First-principles data

When a random alloy of Lu0.75La1.25O3 [Ia-3, no. 206] is calculated with DFT (r2SCAN), the mixing energy is 41.5 meV atom⁻¹, the symmetric Margules parameter W is 0.442 eV per shared site, the D_calc is 7.06 g cm⁻³ and the V/V_Vegard − 1 is -0.2 %.

We ran DFT (r2SCAN) on a random alloy of Mo3Si0.5Ga0.5 [Pm-3n, no. 223] and found that its mixing energy is -2.3 meV atom⁻¹, its symmetric Margules parameter W is -0.036 eV per shared site, its D_calc is 9.44 g cm⁻³ and its V/V_Vegard − 1 is 0.0 %.

When a random alloy of Zn0.378Pb0.622Se [Fm-3m, no. 225] is calculated with r2SCAN+rVV10 (remark: The cell didn't keep the structure that is given, since its atoms moved up to 1.2 Å from their sites, so its values are those of a distorted form), the mixing energy is 19.8 meV atom⁻¹, the symmetric Margules parameter W is 0.168 eV per shared site, the D_calc is 7.26 g cm⁻³ and the V/V_Vegard − 1 is 8.1 %.

When a random alloy of Zr5Si0.75Ir2.25 [P63/mcm] is calculated with DFT (r2SCAN), the mixing energy is 48.7 meV atom⁻¹, the symmetric Margules parameter W is 0.693 eV per shared site, the D_calc is 9.70 g cm⁻³ and the V/V_Vegard − 1 is 0.8 %.

When a random alloy of Bi0.25Sc0.75VO4 [I41/amd, no. 141] is calculated with DFT (r2SCAN), the mixing energy is 13.1 meV atom⁻¹, the symmetric Margules parameter W is 0.418 eV per shared site, the D_calc is 4.50 g cm⁻³ and the V/V_Vegard − 1 is 0.2 %.

When a random alloy of MgRh1.5Al0.5O4 [Fd-3m, no. 227] is calculated with DFT (r2SCAN), the mixing energy is -3.2 meV atom⁻¹, the symmetric Margules parameter W is -0.060 eV per shared site, the D_calc is 5.67 g cm⁻³ and the V/V_Vegard − 1 is 0.0 %.

We ran DFT (r2SCAN) on a random alloy of Ti3Al0.25Ge0.75C2 [P63/mmc, no. 194] and found that its mixing energy is -4.3 meV atom⁻¹, its symmetric Margules parameter W is -0.139 eV per shared site, its D_calc is 5.13 g cm⁻³ and its V/V_Vegard − 1 is -0.2 %.

We ran DFT (r2SCAN) on a random alloy of Co0.25Mn0.75Sn2 [I4/mcm, no. 140] and found that its mixing energy is 4.1 meV atom⁻¹, its symmetric Margules parameter W is 0.065 eV per shared site, its net spin magnetic moment per atom is 0.00 μB/atom, its D_calc is 7.95 g cm⁻³ and its V/V_Vegard − 1 is 0.6 %.

When a random alloy of Sr0.5La0.5Rh2Ge2 [I4/mmm, no. 139] is calculated with DFT (r2SCAN), the mixing energy is 2.9 meV atom⁻¹, the symmetric Margules parameter W is 0.059 eV per shared site, the D_calc is 8.18 g cm⁻³ and the V/V_Vegard − 1 is -0.2 %.

When a random alloy of Ca0.5Sr1.5CuO3 [Immm, no. 71] is calculated with DFT (r2SCAN), the mixing energy is 11.0 meV atom⁻¹, the symmetric Margules parameter W is 0.176 eV per shared site, the net spin magnetic moment per atom is 0.00 μB/atom, the D_calc is 5.21 g cm⁻³ and the V/V_Vegard − 1 is 0.2 %.

We ran DFT (r2SCAN) on a random alloy of Mn0.75V0.25B2 [P6/mmm, no. 191] and found that its mixing energy is 27.4 meV atom⁻¹, its symmetric Margules parameter W is 0.439 eV per shared site, its D_calc is 5.31 g cm⁻³ and its V/V_Vegard − 1 is 0.4 %.

When a random alloy of Cr0.5V1.5WO6 [P42/mnm, no. 136] is calculated with r2SCAN+U, the mixing energy is -0.6 meV atom⁻¹, the symmetric Margules parameter W is -0.015 eV per shared site, the D_calc is 6.66 g cm⁻³ and the V/V_Vegard − 1 is 0.0 %.

When a random alloy of Mn0.25Cr0.75B4 [Pnnm, no. 58] is calculated with DFT (r2SCAN), the mixing energy is 1.6 meV atom⁻¹, the symmetric Margules parameter W is 0.042 eV per shared site, the D_calc is 4.39 g cm⁻³ and the V/V_Vegard − 1 is -0.1 %.

We ran DFT (r2SCAN) on a random alloy of Hf0.524Y0.476NiAl [P-62m, no. 189] and found that its mixing energy is 17.6 meV atom⁻¹, its symmetric Margules parameter W is 0.212 eV per shared site, its D_calc is 7.39 g cm⁻³ and its V/V_Vegard − 1 is -0.3 %.

When a random alloy of MoS1.256O0.744 [R3m] is calculated with r2SCAN+rVV10, the mixing energy is 57.1 meV atom⁻¹, the symmetric Margules parameter W is 0.366 eV per shared site, the D_calc is 5.01 g cm⁻³ and the V/V_Vegard − 1 is 7.4 %.

We ran r2SCAN+rVV10 on a random alloy of Ba0.514Pb0.486Se [Fm-3m, no. 225] and found that its mixing energy is 18.3 meV atom⁻¹, its symmetric Margules parameter W is 0.147 eV per shared site, its D_calc is 6.37 g cm⁻³ and its V/V_Vegard − 1 is 0.4 %.